Simulation summary

| Formula | System | Method | Remark | Result |
|---|---|---|---|---|
| B at the coincidence interface of Ir(111) with Ti(0001) | most stable interstitial site, one solute atom per 1.02 nm², matched at 16:13 surface cells, rotated by 13.9°, Ti strained by 2.7% and 2.7% | r2SCAN | not checked against measurements; an idealized interface, with no sites tried inside the Ti; the interface's composition is only metastable | segregation energy from interstitial solution in bulk iridium (negative when the solute is bound) -1.40 eV |
| H at the Ir(111)/TiN(111) coincidence interface with Ti-terminated TiN | solute coverage 1 atom per 1.02 nm², 16:13 coincidence cell, 13.9° rotation, TiN strained 0.8% and 0.8% | RPBE | not checked against measurements; an idealized interface, with no sites tried inside the TiN | segregation energy from interstitial solution in bulk iridium to the energetically most favourable site (negative if bound) -0.72 eV |
| C segregated at the Σ9 (114)[1-10] symmetric tilt grain boundary in fcc Ir | areal solute density 1/1.25 nm⁻² | RPBE | the same calculation in r2SCAN missed its lab check | segregation energy from interstitial solution in bulk iridium to the energetically most favourable site (negative if bound) -1.55 eV |
| interfacial H in the Ir(111)/two-layer graphene coincidence supercell | most stable interstitial site, one solute atom per 0.83 nm², matched at 13:16 surface cells, rotated by 13.9°, graphene strained by -0.5% and -0.5% | r2SCAN+rVV10 | not checked against measurements; an idealized interface, with no sites tried inside the graphene | segregation energy from interstitial solution in bulk iridium (negative when the solute is bound) -1.47 eV |